First-principles data

Q: What does r²SCAN give for Pd5Cu4Au4 in I4/m?
A: The interband ε2 (3 eV) is 10 and the interband ε2 (5 eV) is 5.3.

Q: What does r²SCAN give for La4MgGa3 in P4/mmm?
A: The interband ε2 (3 eV) is 11 and the interband ε2 (5 eV) is 6.0.

Task: estimate the r²SCAN result for ScCuGa2 in Pnma.
Answer: interband ε2 (0.5 eV) 31, interband ε2 (0.75 eV) 31, interband ε2 (1 eV) 29, interband ε2 (1.25 eV) 27, interband ε2 (1.5 eV) 31 and interband ε2 (2 eV) 32

Q: What does r²SCAN give for La2Mg4CuAg in Amm2?
A: The interband ε2 (0.5 eV) is 55, the interband ε2 (0.75 eV) is 47, the interband ε2 (1 eV) is 33, the interband ε2 (1.25 eV) is 31, the interband ε2 (1.5 eV) is 37 and the interband ε2 (2 eV) is 21.